- CH$_{3}$* on Al-terminated RuAl(100) at a preadsorbed EtCp coverage of 2.5 nm⁻², 1.61 nm² cell: optB88-vdW//rev-vdW-DF2 (remark: the same calculation in rev-vdW-DF2 missed its lab check on clean surfaces; the layer rearranges into a higher form than its reference, and a lower one may exist; the search may have missed a lower arrangement of the layer) adsorption energy (negative values indicate binding) -2.07 eV
- HCOOH* on Ru(0001) at an acac precoverage of 2.5 nm⁻², 1.59 nm² cell, acac: acetylacetonate: rev-vdW-DF2 (remark: this method missed its lab check on clean surfaces) adsorption energy (negative values indicate binding) -0.69 eV
- MeOH adsorbed on Ge(100)-(2×1), with one SH and one H on each dimer, and every SH on the same side of the row, coverage 0.78 per nm², intact: rev-vdW-DF2//r2SCAN+rVV10 (remark: not checked against measurements) E$_{ads}$ (negative for stable adsorption) -0.49 eV
- SiMe3(NMe2) adsorbed on TiN(111), with a full layer of F in the places of the next N, coverage 1.08 per nm², intact: vdW-DF2 (remark: not checked against measurements; an idealized termination) E$_{ads}$ (negative for stable adsorption) -0.50 eV
- Co(iPr-amd)2 adsorbed on Si-terminated CoSi2(111) precovered with 6.1 Co per nm², 1.49 nm² cell, iPr-amd: N,N'-diisopropylacetamidinate: rev-vdW-DF2 (remark: this method missed its lab check on clean surfaces; the program warned about an electronic state) adsorption energy (negative values indicate binding) -3.88 eV
- IrCl3 adsorbed on Si-terminated IrSi(011) (axes b < a < c) with 19.1 Ir per nm² adsorbed beforehand, periodic surface cell of 1.57 square nanometres: r2SCAN+rVV10//rev-vdW-DF2 (remark: the same calculation in rev-vdW-DF2 missed its lab check on clean surfaces; the surface itself rearranges; an adsorbed state may be short-lived; it may split as it lands) adsorption energy (negative values indicate binding) -6.39 eV
- SF$_{6}$ on a fluorinated rutile SnO$_{2}$(110) slab with 4.7 terminal and 4.7 bridging F per square nanometre, coverage 0.78 per nm², intact: ωB97M-V//r2SCAN+rVV10 (remark: not checked against measurements; depends on the slab's thickness) E$_{ads}$ (negative for stable adsorption) -0.30 eV
- Zr(NMe2)4 adsorbed on 4H-SiC(0001), with one H on each top Si atom, coverage 1.02 per nm², intact: ωB97M-V//r2SCAN+rVV10 (remark: not checked against measurements) E$_{ads}$ (negative for stable adsorption) -0.78 eV
- Ta(NMe2)5 adsorbed on fluorinated bixbyite Y2O3(111), with 3.1 bridging F per nm², coverage 0.52 per nm², intact: HSE06-D3//r2SCAN+rVV10 (remark: not checked against measurements) E$_{ads}$ (negative for stable adsorption) -1.66 eV
- CF$_{2}$(ads) on clean Ag(111), coverage 0.87 per nm², intact: vdW-DF2 (remark: the same calculation in r2SCAN+rVV10 missed its lab check) E$_{ads}$ (negative for stable adsorption) -0.55 eV
- SiH$_{3}$(NiPr$_{2}$) on a (2×1)-O overlayer at threefold hollows on W(110), θ_O = 1/2 ML, coverage 0.88 per nm², intact: rev-vdW-DF2 (remark: not checked against measurements; at best metastable, as a reacted form is lower in r2SCAN+rVV10) E$_{ads}$ (negative for stable adsorption) -1.01 eV
- BF$_{3}$(ads) on clean Ti(0001), coverage 0.84 per nm², intact: rev-vdW-DF2 (remark: the same calculation in r2SCAN+rVV10 missed its lab check; the program warned about an electronic state; at best metastable, as a reacted form is lower in r2SCAN+rVV10) E$_{ads}$ (negative for stable adsorption) -1.39 eV
- CH$_{3}$CH(CH$_{2}$)CH$_{3}$-precovered (3.6 nm⁻²), Al-terminated Al$_{3}$Ti(110) with adsorbed TiBr$_{4}$, 1.4 nm² cell: rev-vdW-DF2 (remark: this method missed its lab check on clean surfaces; the program warned about an electronic state; an adsorbed state may be short-lived) adsorption energy (negative values indicate binding) -0.67 eV
- MoCl5 adsorbed on a free monolayer of h-BN, coverage 0.74 per nm², intact: HSE06-D3//r2SCAN+rVV10 (remark: not checked against measurements) E$_{ads}$ (negative for stable adsorption) -0.62 eV
- AlH(CH$_{3}$)$_{2}$ on Al-terminated Al$_{3}$Ta(110) with 7.2 Br atoms per nm² preadsorbed, 1.4 nm² cell: optB88-vdW//rev-vdW-DF2 (remark: the same calculation in rev-vdW-DF2 missed its lab check on clean surfaces; the surface itself rearranges; the layer rearranges into a lower form than its reference; may include a further rebuilding of the surface) adsorption energy (negative values indicate binding) -1.20 eV
- SiMe2(NMe2)2 adsorbed on bare GaAs(110), coverage 0.74 per nm², intact: r2SCAN+rVV10 (remark: this method missed its lab check) E$_{ads}$ (negative for stable adsorption) -1.12 eV
- PH$_{3}$ adsorbed on hydroxylated α-Al$_{2}$O$_{3}$(1$\bar{1}$02), with 4.1 terminal OH and 4.1 bridging OH per nm², coverage 0.82 per nm², intact: rev-vdW-DF2//r2SCAN+rVV10 (remark: not checked against measurements) E$_{ads}$ (negative for stable adsorption) -0.81 eV
- N$_{2}$O adsorbed on the Ir(111) surface with 1.9 preadsorbed EtCp ligands per nm², 1.61 nm² cell: RPBE//rev-vdW-DF2 (remark: the same calculation in rev-vdW-DF2 missed its lab check on clean surfaces) adsorption energy (negative values indicate binding) 0.18 eV
- SiCl$_{3}$CH$_{2}$CHCH$_{2}$ on a NiSi(010) surface terminated by both Ni and Si atoms (indexed with b < a < c): rev-vdW-DF2 (remark: this method missed its lab check) adsorption energy (negative values indicate binding) -2.09 eV, formation energy referenced to gas-phase CH$_{4}$, SiH$_{4}$, HCl and H$_{2}$ -1.66 eV
- adsorption structure of GaCl$_{3}$ on bare, non-hydroxylated m-ZrO$_{2}$($\bar{1}$11), coverage 0.75 per nm², intact: HSE06-D3//r2SCAN+rVV10 (remark: not checked against measurements; counts from the monomer, though the vapour can be largely dimers) E$_{ads}$ (negative for stable adsorption) -3.11 eV
- Mo(C$_{6}$H$_{6}$)$_{2}$ on the Si-terminated tetragonal MoSi$_{2}$(112) surface at an initial I coverage of 4.8 atoms/nm², 1.65 nm² cell: r2SCAN+rVV10//rev-vdW-DF2 (remark: the same calculation in rev-vdW-DF2 missed its lab check on clean surfaces; includes a transfer of charge that depends on the cell, and is probably overstated) adsorption energy (negative values indicate binding) -1.51 eV, change in adsorbate binding energy from the clean surface (positive = weakened, negative = strengthened) -0.40 eV
- Al(C2H5)3 adsorbed on Al-terminated θ-CuAl2(001) precovered with 2.2 Me-amd per nm², 1.83 nm² cell, Me-amd: N,N'-dimethylacetamidinate: RPBE//rev-vdW-DF2 (remark: the same calculation in rev-vdW-DF2 missed its lab check on clean surfaces; the surface itself rearranges; the layer has a lower arrangement that the search missed) adsorption energy (negative values indicate binding) 1.18 eV
- ZrCp(NMe2)3 adsorbed on hydroxylated wurtzite ZnO(0001), with 5.6 bridging OH per nm², coverage 0.92 per nm², intact: r2SCAN+rVV10 (remark: not checked against measurements; partly dissociated, with a bond stretched by over 18%; the slab has an unscreened polarization field; a bond of the surface opens) E$_{ads}$ (negative for stable adsorption) -2.39 eV
- N$_{2}$H$_{4}$ on the pristine bixbyite In$_{2}$O$_{3}$ (111) surface, coverage 0.56 per nm², intact: HSE06-D3//r2SCAN+rVV10 E$_{ads}$ (negative for stable adsorption) -1.44 eV
- adsorbed HCOOH on Mo(321) with preadsorbed Cl at 7.2 atoms/nm², 1.11 nm² cell: RPBE//rev-vdW-DF2 (remark: the same calculation in rev-vdW-DF2 missed its lab check on clean surfaces; the layer rearranges into a higher form than its reference, and a lower one may exist) adsorption energy (negative values indicate binding) 0.34 eV, change in adsorbate binding energy from the clean surface (positive = weakened, negative = strengthened) 1.41 eV
- EtSH adsorbed on AlN(0001), with three F for every four top Al atoms, coverage 1.00 per nm², intact: r2SCAN+rVV10 (remark: not checked against measurements; the slab has an unscreened polarization field; a bond of the surface opens) E$_{ads}$ (negative for stable adsorption) -2.14 eV
- CH$_{3}$ adsorbed on Rh(111) precovered with hexafluoroacetylacetonate at 1.3 per nm², 1.57 nm² cell, hfac: hexafluoroacetylacetonate: rev-vdW-DF2 (remark: this method missed its lab check on clean surfaces) adsorption energy (negative values indicate binding) -2.25 eV
- SiHCl3 adsorbed on Si-terminated NiSi2(111) precovered with 15.6 Si per nm², 1.15 nm² cell: RPBE//rev-vdW-DF2 (remark: the same calculation in rev-vdW-DF2 missed its lab check on clean surfaces) adsorption energy (negative values indicate binding) 0.24 eV, change in adsorbate binding energy from the clean surface (positive = weakened, negative = strengthened) 0.01 eV
- SiH$_{2}$I$_{2}$ on a Si(100)-(2×1) slab whose dimers each hold one NH$_{2}$ and one H, with all NH$_{2}$ on the same side of the row, coverage 0.85 per nm², intact: HSE06-D3//r2SCAN+rVV10 (remark: not checked against measurements; at best metastable, as a reacted form is lower in r2SCAN+rVV10) E$_{ads}$ (negative for stable adsorption) -0.80 eV
- acetic acid adsorbed on amorphous Si3N4 with 4.3 F and 4.3 NH per nm², coverage 0.86 per nm², intact: ωB97M-V//r2SCAN+rVV10 (remark: not checked against measurements; one small patch, and a learned potential made the glass; the surface is metastable, as it has a lower form; at best metastable, as a reacted form is lower in r2SCAN+rVV10) E$_{ads}$ (negative for stable adsorption) -0.80 eV
- CH$_{2}$CHNH$_{2}$ adspecies on the Al termination of NiAl(100): optB88-vdW//rev-vdW-DF2 (remark: the same calculation in rev-vdW-DF2 missed its lab check) adsorption energy (negative values indicate binding) -2.64 eV, E$_{f}$ [CH$_{4}$(g)/NH$_{3}$(g)/H$_{2}$(g) reference] 0.12 eV
- atomic I adsorbed on Co/Si-terminated CoSi(100) precovered with 3.2 Me-amd per nm², 1.56 nm² cell, Me-amd: N,N'-dimethylacetamidinate: rev-vdW-DF2 (remark: this method missed its lab check on clean surfaces; the layer has a lower arrangement that the search missed) adsorption energy (negative values indicate binding) -2.61 eV